Calculated properties

Rb4Cd2PbGe in Amm2 by r²SCAN shifted to the HSE06 gap => n_∞ 3.30, high-frequency relative permittivity 10.9, index of refraction at 589 nm 4.00, birefringence in the long-wavelength limit 0.642, 589 nm birefringence 2.274, direct optical absorption onset E_onset at 1 μm⁻¹ 0.83 eV
NdTl2KBr6 in #146 by r²SCAN+rVV10 shifted to the HSE06 gap => n_∞ 1.89, high-frequency relative permittivity 3.56, index of refraction at 589 nm 1.95, birefringence in the long-wavelength limit 0.037, 589 nm birefringence 0.043, Abbe number (ν_d) 22
Co2LiF6 in #102 by r²SCAN+U shifted to the HSE06 gap => n_∞ 1.66, high-frequency relative permittivity 2.77, index of refraction at 589 nm 1.66, birefringence in the long-wavelength limit 0.011, 589 nm birefringence 0.248, direct optical absorption onset E_onset at 1 μm⁻¹ 1.97 eV
C16H13BrO2 in #4 by r²SCAN+rVV10 shifted to the HSE06 gap => n_∞ 1.89, high-frequency relative permittivity 3.56, index of refraction at 589 nm 2.00, birefringence in the long-wavelength limit 0.550, 589 nm birefringence 0.744, direct optical absorption onset E_onset at 1 μm⁻¹ 3.46 eV